First-principles data

Calculations on orthorhombic ordered Ba1.5Sr2.5CaZn (#44) with r2SCAN meta-GGA yield a mean nearest-neighbour (NN) distance of strontium for a coordination number of 5 of 3.870 Å.